zinc-blende CdSe (110) surface, 6.6 Å film | HSE06@PBE | electron affinity 4.02 eV; vs lab value: CdSe (wurtzite, P63mc): electron affinity 4.95 eV (300 K)